Calculated properties

Task: estimate the r2SCAN meta-GGA result for Cr$_{3}$ReO$_{8}$ (space group P$\bar{3}$m1, no. 164) (remark: the magnetic order is undecided).
Answer: magnetic moment per atom 0.00 μB/atom

Task: estimate the r2SCAN meta-GGA result for Mn$_{4}$OsIr$_{2}$Ga (space group I$\bar{4}$m2, no. 119).
Answer: magnetisation μ₀M with spins free to rotate 0.00 T and ΔE = E(FM) − E(lowest order, noncollinear included) 240 meV per magnetic atom

Task: estimate the r2SCAN+DMFT at 600 K with a fixed double counting, paramagnetic result for FeNiSi (space group Pnma, no. 62) (double counting: fixed, bands: r2scan, kelvin: 600).
Answer: DMFT gap in the paramagnetic phase 0.0 eV, largest long-lived local moment along one axis in paramagnetic DMFT 1.21 μB and maximum DMFT instantaneous local moment √⟨m_z²⟩ 2.00 μB

Q: What does r2SCAN meta-GGA give for NaMg$_{2}$ (space group Fd$\bar{3}$m, no. 227)?
A: The theoretical density is 1.43 g/cc, the cohesive energy (E$_{coh}$) is 1.41 eV atom⁻¹ and the N(E$_{F}$) is 0.411 per eV per atom.

Q: What does r2SCAN meta-GGA give for Fe$_{9}$Sn (space group P$\bar{1}$, no. 2)?
A: The volume is 12.5 Å^3/atom.

Task: estimate the r2SCAN meta-GGA result for the (100) facet of HfTi$_{2}$Mn$_{8}$Zn (space group Cm, no. 8).
Answer: γ$_{surf}$ 1.74 J/m2

Q: What does r2SCAN meta-GGA give for Ca$_{3}$ZrO$_{5}$ (space group Cmcm, no. 63)?
A: The volume is 13.6 Å^3/atom.

Q: What does r2SCAN+rVV10 give for InGeSb (space group Pbcn, no. 60)?
A: The ΔE$_{f}$ is -0.06 eV atom⁻¹.

Q: What does r2SCAN+U give for BaMnTaO$_{5}$ (space group P$\bar{1}$, no. 2)?
A: The magnetic moment per atom is 0.00 μB/atom.

Q: What does r2SCAN meta-GGA give for Zr$_{4}$C$_{3}$ (space group C2/m, no. 12)?
A: The theoretical density is 6.34 g/cc, the decomposition energy ΔE$_{d}$ (compound minus competing phases) is 12 meV atom⁻¹, the cohesive energy (E$_{coh}$) is 7.44 eV atom⁻¹ and the N(E$_{F}$) is 0.33 per eV per atom.

Task: estimate the r2SCAN+U result for La$_{3}$TiO$_{6}$ (space group P2$_{1}$/m, no. 11).
Answer: magnetic moment per atom 0.00 μB/atom

Q: What does r2SCAN meta-GGA give for W$_{4}$Cr (space group R$\bar{3}$m, no. 166)?
A: The volume is 15.1 Å^3/atom.